DFT results

formula & system & theory & quadrupole coupling eQVzz/h of ²⁷Al [MHz] & net spin on the atom (in its Voronoi cell) [electrons] \\
\hline
aluminium nitride & vacancy–Ga defect pair (V$_\text{Al}$–Ga$_\text{Al}$), charge 0, spin 3/2, about Cs symmetry, nucleus: Al with 4 N at 1.86 to 1.89 Å, 1.86 Å from the atom with the most spin, mean of 2 alike, the lower in isotropic coupling's size of 2 such & DD-PBE0 on HSE06 geometries & -2.74 & 0.000 \\